DFT results

With r²SCAN, we obtain for a substitutional zinc atom in BC8 Si (on 1 of 64 sublattice sites) a calculated E_LUMO − E_HOMO of 0.000 eV. Calculations on substitutional europium on the lanthanum site in La2 Lu1 O6 Y1 (space group No. 14) (on 1 of 8 sublattice sites) with HISS yield a calculated E_LUMO − E_HOMO of 4.469 eV, a M_tot per cell of 6 μB and a maximum site-projected spin moment of 5.943 μB. Calculations on substitutional vanadium on the titanium site in half-Heusler TiPtGe (on 1 of 8 sublattice sites) with PBEsol+SOC yield a calculated E_LUMO − E_HOMO of 0.000 eV. With DD-RSH-CAM, we obtain for substitutional arsenic on the selenium site (site 1 of 3) in Rb2 S1 Sb2 Se3 (space group No. 1) (on 1 of 12 sublattice sites) a calculated E_LUMO − E_HOMO of 1.416 eV, a M_tot per cell of 1 μB and a maximum site-projected spin moment of 0.330 μB. Calculations on Al2 Ge2 K1 Na1 (space group No. 99) with PBEsol yield a calculated E_LUMO − E_HOMO of 0.000 eV. Calculations on a neutral cadmium vacancy in Cd1 K2 Sn1 (space group No. 63) (calculated in a cell of 32 atoms) with LDA yield a calculated E_LUMO − E_HOMO of 0.000 eV. With WC, we obtain for a neutral Sn-on-Pb antisite (site 1 of 2) in SnPbS2 (space group Pmmm) (24-atom cell) a calculated E_LUMO − E_HOMO of 0.000 eV. With GW (G0W0 from r2SCAN), we obtain for Sb substituting for Te in Rb2NaLiTe2 (space group P-4m2) (1 in 8) a calculated E_LUMO − E_HOMO of 1.414 eV.